{"compound": "Li3CrMnP2", "space_group": "Pmm2", "method": "HSE", "Heyd–Scuseria–Ernzerhof (HSE06) energy gap Eg [eV]": 0.55}
{"compound": "CrLi₂O₃", "space_group": "C2/c", "method": "r²SCAN+U", "average volume per atom [Å3/atom]": 8.2}
{"compound": "LiBC", "space_group": "P6̄m2", "method": "r²SCAN", "E_form [eV per atom]": -0.43}
{"compound": "OsWSi", "space_group": "F4̄3m", "method": "r²SCAN+rVV10", "average volume per atom [Å3/atom]": 16.5}
{"compound": "CrRbF₃", "space_group": "Cmcm", "method": "r²SCAN+U", "ρ [g/cm^3]": 3.79}
{"compound": "Mn₃NiAc₄O₁₂", "space_group": "R3̄", "method": "r²SCAN+U", "largest atom-resolved magnetic moment [Bohr magnetons]": 3.79, "net magnetization [T]": 0.61, "FM stabilisation energy against the most favourable competing order [meV per magnetic atom]": 26}
{"compound": "Be₂MnC₂", "space_group": "P3̄m1", "method": "r²SCAN", "largest atom-resolved magnetic moment [Bohr magnetons]": 2.49, "net magnetization [T]": 0.00, "absolute DOS spin polarization at EF [%]": 0.0, "FM stabilisation energy against the most favourable competing order [meV per magnetic atom]": -29}
{"compound": "Bi₂Ba₂Te", "space_group": "Fmmm", "method": "GGA-PBE", "average volume per atom [Å3/atom]": 40.0}
{"compound": "MnK₄O₃I₂", "space_group": "C2/m", "method": "r²SCAN+rVV10", "ρ [g/cm^3]": 2.75, "signed distance to the hull of all other phases (positive above) [meV per atom]": 66, "crystal binding energy relative to isolated atoms [eV per atom]": 3.67}
{"compound": "MnCa₂SbO₆", "space_group": "P1̄", "method": "r²SCAN+U", "calculated VBM–CBM gap [eV]": 1.44}
{"compound": "KLiZnCl4", "space_group": "I-4", "method": "r²SCANh", "E_form [eV per atom]": -1.87}
{"compound": "Cu₂NdO₄", "space_group": "C2/c", "method": "GGA-PBE", "E_form [eV per atom]": -1.59}
{"compound": "Rb2AgCoCl6", "space_group": "C2/m", "method": "r²SCAN+U+rVV10", "remark": "the magnetic order is undecided", "largest atom-resolved magnetic moment [Bohr magnetons]": 2.66, "net magnetization [T]": 0.00}
{"compound": "Rb2KFeF6", "space_group": "Fm-3m", "method": "r²SCAN", "calculated smallest direct gap [eV]": 2.90}
{"compound": "FeNa₂SiS₄", "space_group": "I4̄", "method": "r²SCAN", "magnetic moment [μB per atom]": 0.00}
{"compound": "MgZrN2", "space_group": "I41/amd", "method": "r²SCAN", "average volume per atom [Å3/atom]": 11.4}